Crystal & Case & Functional & Remark & Result \\
\hline
β-Si3N4(0001) with 6.0 NH2 and 6.0 NH per nm² & band of the antisymmetric deformation of CH3 bonded to C (4 modes per cell) at the reacting site after the step Ru(dmbd)(CO)3 → Ru(dmbd)(CO)2* + CO (dmbd = 2,3-dimethylbutadiene), 1.5 nm² cell & PBEsol & not checked against measurements; the product may have lower forms & I$_{IR}$ per cell (E ⊥ surface) 9.8 km/mol \\
α-cristobalite SiO$_{2}$(101) surface with 4.9 single silanol groups per nm² & band of the Si-O stretch of OH bonded to Si (mixed with the bend of OH bonded to Si; motion of the slab's own bonds; 7 modes per cell) at the reacting site after the step O-MoOCl3* + NH3 → O-MoOCl2(NH2)* + HCl (earlier: MoOCl4 binds at O-H and loses Cl as HCl), cell area 1.6 nm² & PBEsol & not checked against measurements; the product may have lower forms & I$_{IR}$ per cell (E ⊥ surface) 250 km/mol \\
amorphous InGaZnO$_{4}$ surface with 6.9 OH groups per nm² & band of the O-H stretch of hydrogen-bonded OH bonded to Ga and In (one mode per cell) at the reacting site before the step O-H* + MoO2Cl2 → O-MoO2Cl* + HCl, cell area 1.2 nm² & PBEsol & not checked against measurements; one small patch, and a learned potential made the glass; rough, from few k-points & in-plane infrared intensity I$_{x}$ + I$_{y}$ per cell 2200 km/mol \\
GaN(10-10) surface with each top-layer Ga capped by one NH$_{2}$ and each top-layer N by one H & band of the symmetric N-H stretch of weakly hydrogen-bonded NH2 bonded to Ga and Hf (one mode per cell) at the reacting site after the step N-H* + HfCl4 → N-HfCl3* + HCl, cell area 1.0 nm² & rev-vdW-DF2 & not checked against measurements; the product may have lower forms & I$_{IR}$ per cell (E ⊥ surface) 1.3 km/mol \\
4H-SiC(0001), with one OH on each top Si atom & band of the Si-O stretch of OH bonded to Si (the higher in wavenumber of 2 such; one mode per cell) at the reacting site before the step O-H* + Hf(NMe2)4 → O-Hf(NMe2)3* + HNMe2, 1.0 nm² cell & PBEsol & not checked against measurements; an idealized termination & I$_{IR}$ per cell (E ⊥ surface) 190 km/mol \\
otherwise hydrogen-terminated Si(110) surface & band of the antisymmetric Si-Cl stretch of Cl bonded to Si (2 modes per cell) at the reacting site after the step SiCl4(g) → SiCl3* + Cl* (at two bonded surface atoms (bare Si and bare Si)), cell area 1.3 nm² & PBEsol & not checked against measurements; the product may have lower forms; rough, from few k-points & in-plane infrared intensity I$_{x}$ + I$_{y}$ per cell 380 km/mol \\
hydroxyl-covered (0001) face of alpha-Al$_{2}$O$_{3}$ with 15.3 bridged OH groups/nm² & band of the O-H stretch of hydrogen-bonded OH bonded to two Al (the lower in wavenumber of 2 such; one mode per cell) at the reacting site before the step O-H* + O-HfCl3* → (O)2HfCl2* + HCl (earlier: HfCl4 binds at O-H and loses Cl as HCl), cell area 1.4 nm² & r2SCAN+rVV10 & not checked against measurements & I$_{IR}$ per cell (E ⊥ surface) 7.8 km/mol \\
Mo(110), with half a layer of O in threefold hollows (2×1) & band of the in-plane vibration of H bonded to three Mo (the lower in wavenumber of 2 such; one mode per cell) at the reacting site after the step NH3 → NH2* + H* (NH3 dissociates at a bond to H), 1.1 nm² cell & rev-vdW-DF2 & not checked against measurements; the product may have lower forms & I$_{IR}$ per cell (E ⊥ surface) 0.1 km/mol \\